DFT results

r²SCAN+rVV10 run on GaNiAg₂F₈(010) slab (Cmmm, orthorhombic), 7.4 Å film finished: work function = 7.5 eV
r²SCAN run on Ba2P (Fd-3m), (001) surface, 9.8 Å film finished: work function = 2.3 eV